Simulation summary

Calculations on the etch step *In + *PH2 + HF(g) → *In-F + PH3(g) (HF turning PH2 into PH3; once the site has reacted with 1 HF) on InP(100)-(2×2), ending in P dimers with one H each (surface area of 1.39 nm² per cell) with HSE06-D3(BJ)//r²SCAN+rVV10 (remark: not checked against measurements; other bonds change too) yield a ΔE (separated reactants → separated products, best site) of 1.97 eV.
With r²SCAN+rVV10//rev-vdW-DF2, we obtain for the surface step Ta(CH3)3Cl2* + AlI2* → Ta(CH3)3Cl* + AlClI2* on the aluminum-terminated (110) face of Al3Ta (remark: this method puts whole depositions too far uphill; an adsorbed state has a lower form, perhaps behind a barrier) a reaction energy for separately adsorbed reactants and products of -2.30 eV.
With rev-vdW-DF2//r²SCAN+rVV10, we obtain for the reaction NH2* + FC6H4NH2 → C6H5FN* + NH3 on amorphous Si3N4 with 4.3×10¹⁴ cm⁻² NH2 and 4.3×10¹⁴ cm⁻² NH (A = 1.16 nm² per cell) (remark: not checked against measurements; its edge-sharing tetrahedra may be unusually reactive; one patch of a glass that a learned potential made; the slab has a lower form) a final-state energy with products adsorbed, relative to reactants at infinite separation of -0.74 eV, a reaction energy from the separated reactants to the separated products of -0.24 eV and an energy required to desorb the gaseous product of 0.49 eV.
Calculations on the reaction HI* + O* → OH* + I* on Ni/Si-terminated NiSi(010) (axes b < a < c) with optB88-vdW//rev-vdW-DF2 (remark: not checked against measurements) yield a reaction energy for separately adsorbed reactants and products of -1.03 eV.
Calculations on the surface step CH2C* ⟶ CH2* + C* on the silicon-terminated (112) facet of tetragonal MoSi2 with r²SCAN+rVV10//rev-vdW-DF2 (remark: not checked against measurements; the surface itself rearranges) yield a reaction energy for separately adsorbed reactants and products of 0.84 eV.
With optB88-vdW//rev-vdW-DF2, we obtain for cyclo[C(CH3)(SiI2)CHCHCHCH](ad) → CH3C5H4(ad) + SiI2(ad) on PtSi(011) (Si-terminated, axes b < a < c) (remark: not checked against measurements) a reaction energy for separately adsorbed reactants and products of 0.36 eV.
Calculations on the reaction SiF2I* → SiFI* + F* on Si/Ti-terminated C54-TiSi2(131) (axes a < b < c) with r²SCAN+rVV10//rev-vdW-DF2 (remark: not checked against measurements) yield a reaction energy for separately adsorbed reactants and products of -0.67 eV.
With rev-vdW-DF2, we obtain for CH3CNHCH(ads) → CH3CNCH(ads) + H(ads) on the Ir(111) surface (remark: not checked against measurements) a reaction energy for separately adsorbed reactants and products of 0.63 eV.
With rev-vdW-DF2//r²SCAN+rVV10, we obtain for the reaction MoCl5 → MoCl4* + Cl* at a full inhibitor layer of butylphosphonic acid (bound by BuPO3H2 + OH* → PC4H10O3* + H2O; 3.4 per nm²), less one molecule per cell, on a-TiO2 with an OH site density of 4.1 sites/nm² (A = 1.46 nm² per cell) (remark: not checked against measurements; one patch of a glass that a learned potential made; the reference layer relaxed to a lower form) a final-state energy with products adsorbed, relative to reactants at infinite separation of -0.56 eV.
Calculations on the fragmentation of adsorbed SiH3SiH2 into SiH3 and SiH2 adspecies on Si-terminated NbSi2(10-12) with rev-vdW-DF2 (remark: not checked against measurements) yield a reaction energy for separately adsorbed reactants and products of -0.34 eV.
With RPBE//rev-vdW-DF2, we obtain for the dissociation of adsorbed Ni(PF3) into adsorbed Ni and adsorbed PF3 on the Si-terminated NiSi2(111) surface (remark: this method puts whole depositions too far uphill) a reaction energy for separately adsorbed reactants and products of 1.09 eV.
With HSE06-D3(BJ)//r²SCAN+rVV10, we obtain for the reaction O-H* + SiH3(NSi2H6) → O-SiH3* + disilazane on methylated a-SiO2 (SiOCH model) with 2.8 Si-CH3 and 1.4 OH per nm² (A = 1.45 nm² per cell) (remark: not checked against measurements; one patch of a glass that a learned potential made; the slab may have a lower form) a final-state energy with products adsorbed, relative to reactants at infinite separation of -1.11 eV, a reaction energy from the separated reactants to the separated products of -0.60 eV and an energy required to desorb the gaseous product of 0.51 eV.